Simulation summary

pristine GaN (101̄0) facet, Cl atom (bonded to Ga of the surface) of reacted HCl (split into Cl (on Ga) and H (on N)), areal coverage of 1.01 per square nanometer; PBEsol ΔSCF on r2SCAN+rVV10 geometries (remark: not checked against measurements; other products may be lower); Cl 2p3/2 BE shift (reference: Cl attached to H in HCl vapor): -3.98 eV
bare (010) surface of NiSi (space group Pnma, b < a and b < c), Cl atom (bonded to Si, and to Ni of the surface) of intact adsorbed SiCl2, areal coverage of 0.89 per square nanometer; PBEsol ΔSCF on r2SCAN+rVV10 geometries (remark: not checked against measurements; the thin slab distorts; the surface is metastable, as it has a lower form; at best metastable, as a reacted form is lower); Cl 2p3/2 BE shift (after adding the work function of the surface without adsorbates, reference: Cl attached to Si in SiCl₂ vapor): -2.18 eV